Simulation summary

r²SCAN+rVV10 gives HgCs₂Te (Fm3̄m) a shear modulus of 7 GPa and a Young's modulus of 19 GPa.